{"formula": "In3GaBAs5", "sg": "R3m", "xc": "PET-OMat-S (machine-learned potential)", "lowest Γ-point phonon frequency excluding acoustic modes (imaginary reported as negative) [cm^-1]": 34.14}